[r²SCAN-D4//ωB97X-D3(BJ)] the gas-phase ligand exchange MoBr4 + Si2H6 → MoHBr3 + SiH3SiH2Br (remark: not checked against measurements): activation enthalpy at 298 K (from separated reactants, triplet path) = 91.8 kJ/mol
[r²SCAN + T-matrix and Boltzmann transport] 4H-CSi, Sb at the Si position, 4H polytype, Si(h) site, q = +1, no phonon-carrier scattering, defect concentration 1×10²⁰ cm⁻³, T = 300 K, RTA (remark: this method missed its lab check on dopants that give free carriers; the defect's scattering is probably a little low): phonon frequency (below which 50% of the heat is carried) = 2.6 THz, phonon mean free path (below which 50% of the heat is carried) = 1100 nm
[HSE06 (relaxed in HSE06)] an interstitial O2 molecule in amorphous In-Ga oxide (In:Ga = 3:1), at a site beside a void where it rests at charge 0 as a triplet O2 molecule, with O bonded to In at 2.57 Å, and O bonded to In at 2.47 Å (remark: a learned potential made the glass; not checked against measurements, and a related check on crystals missed; one site in one model): effective correlation energy U = 0.22 eV
[HSE06 on r²SCAN geometries] amorphous indium gallium zinc oxide with an atomic ratio of In:Ga:Zn = 10:1:1, O atom (bonded to 2 In and 1 Ga; 2.96 Å from the defect) at interstitial H (charge +1; as a hydroxyl; nearest metals In at 2.6 Å, In at 2.6 Å, Ga at 2.7 Å, In at 3.1 Å and Zn at 3.2 Å) (remark: such values missed their lab check; a learned potential made the glass): quadrupole coupling C_Q of ¹⁷O = 5.43 MHz
[r2SCAN] polar Pca2₁ phase of ZrO₂ with 6.25 cat.% La and 3.12 cat.% Mo, zero external stress, random alloy modelled by one Zr₂₉La₂MoO₆₄ SQS (remark: not checked against measurements): Hill bulk modulus = 169 GPa, Hill shear modulus = 88 GPa
[r2SCAN] interstitial H near the interface of SiO2 on Si(001) (model 3), 0.5 Å into the amorphous SiO2 from interface 1, bonded to 1 Si at charge +1, bonded to 1 Si at charge -1, Fermi level at the VBM of Si, against H2 molecules (remark: one site in one model; not checked against measurements): formation energy (charge +1) = -0.24 eV, formation energy (charge -1) = 1.82 eV
[HSE06 at r²SCAN's lattice] wurtzite GaN (P63mc), Fe on Ga's site next to S on N's site, charge +1, C3v symmetry: mean distance from S to 3 Ga neighbours (for the defect's S) = 2.255 Å
[r2SCAN] amorphous indium gallium zinc oxide with an atomic ratio of In:Ga:Zn = 3:1:1, O atom (bonded to 3 In and 1 Zn; 3.79 Å from the defect) at interstitial H (charge +1; as a hydroxyl; nearest metals In at 2.4 Å, In at 2.5 Å, In at 2.6 Å, Ga at 3.1 Å and In at 3.1 Å) (remark: such values missed their lab check; a learned potential made the glass): quadrupole coupling C_Q of ¹⁷O = 1.96 MHz, field-gradient asymmetry η = 0.11